Simulation summary

We ran PBEsol on Li4Hf2TaV (Pmm2) (m/n superlattice, m = 1, n = 1) and found that its average distance from V to its 12 nearest neighbors is 2.912 angstrom.